First-principles data

We ran RPBE//rev-vdW-DF2 on CCHCH(O)CCC/Ru(10-11) (remark: the same calculation in rev-vdW-DF2 missed its lab check) and found that its formation energy relative to CH4(g), H2O(g) and H2(g) is 8.97 eV.

When atomic boron adsorbed on molybdenum (111) is calculated with RPBE//rev-vdW-DF2 (remark: the same calculation in rev-vdW-DF2 missed its lab check), the reaction energy of formation from gaseous BH3 and gaseous H2 is -1.04 eV.